With PW91, we obtain for alpha-gallium (+2% uniaxial strain along [010], other dimensions held) a density of electronic states g(E) within roughly 0.2 eV on either side of the Fermi level of 0.212 states/eV per atom and an average Fermi velocity of 7.909 10⁵ m/s.

With LAK, we obtain for ordered Ta0.25Nb0.75N (space group R-3m, no. 166) (at 1.5 GPa) a density of electronic states g(E) within roughly 0.2 eV on either side of the Fermi level of 0.438 states/eV per atom.

With DFT (r2SCAN), we obtain for an atomically thin sheet of HfSnSe2Te2 (-1.5% biaxial strain in its plane) a density of electronic states g(E) within roughly 0.2 eV on either side of the Fermi level of 0.239 states/eV per atom.

Calculations on Hf2P3I3 (space group Pm, no. 6) with DFT-LDA yield a density of electronic states g(E) within roughly 0.2 eV on either side of the Fermi level of 0.180 states/eV per atom.

Calculations on YHfC4 (space group Pmmm, no. 47) with DFT (PBE) yield a density of electronic states g(E) within roughly 0.2 eV on either side of the Fermi level of 0.207 states/eV per atom.

Calculations on B1 zinc(II) selenide with DFT (PBE) yield a density of electronic states g(E) within roughly 0.2 eV on either side of the Fermi level of 0.272 states/eV per atom and an average Fermi velocity of 5.028 10⁵ m/s.

With DFT (PBEsol), we obtain for CuAl3 (space group P4/mmm, no. 123) a density of electronic states g(E) within roughly 0.2 eV on either side of the Fermi level of 0.332 states/eV per atom, an average Fermi velocity of 10.01 10⁵ m/s, a direction-averaged Drude plasma frequency of 9.514 eV, an in-plane Drude plasma frequency of 9.993 eV, a bare c-axis plasma frequency ω_p,c of 8.476 eV and an orientation-averaged ρλ product of 7.114 10⁻¹⁶ Ω m².

Calculations on ordered TiVSi1.5Ge0.5 (space group Pmm2, no. 25) (+3% uniaxial strain along [001], other dimensions held) with DFT (PBE) yield a density of electronic states g(E) within roughly 0.2 eV on either side of the Fermi level of 0.689 states/eV per atom.

With MS2, we obtain for an atomically thin sheet of TaWS2Se2 a density of electronic states g(E) within roughly 0.2 eV on either side of the Fermi level of 0.457 states/eV per atom.

Calculations on WTiO4 (space group I-4m2, no. 119) (+3% biaxial strain in the (001) plane) with PBEsol+U yield a density of electronic states g(E) within roughly 0.2 eV on either side of the Fermi level of 0.408 states/eV per atom.

With DFT (PBE), we obtain for ordered Hf0.75Zr0.25C (space group P4/mmm, no. 123) a density of electronic states g(E) within roughly 0.2 eV on either side of the Fermi level of 0.142 states/eV per atom.

Calculations on WAlN2 (space group P3m1, no. 156) (+2.4% biaxial strain in the (0001) plane) with TPSS yield a density of electronic states g(E) within roughly 0.2 eV on either side of the Fermi level of 0.712 states/eV per atom and an average Fermi velocity of 2.283 10⁵ m/s.

Calculations on GaAlPSb (space group R3m) with DFT (PBEsol) yield a density of electronic states g(E) within roughly 0.2 eV on either side of the Fermi level of 0.038 states/eV per atom.

Calculations on ordered Hf0.2Zr0.4Ti0.4N (space group R-3m, no. 166) (-2.4% biaxial strain in the (0001) plane, other dimensions held) with DFT-LDA yield a density of electronic states g(E) within roughly 0.2 eV on either side of the Fermi level of 0.358 states/eV per atom.

With DFT-LDA, we obtain for Mg3Cu2O5 (space group R-3m, no. 166) a density of electronic states g(E) within roughly 0.2 eV on either side of the Fermi level of 1.198 states/eV per atom and a maximum local spin moment of 0.000 μ_B.

With vdW-DF-cx, we obtain for CsCl-type LuHg (space group Pm-3m) a density of electronic states g(E) within roughly 0.2 eV on either side of the Fermi level of 0.690 states/eV per atom and an average Fermi velocity of 5.077 10⁵ m/s.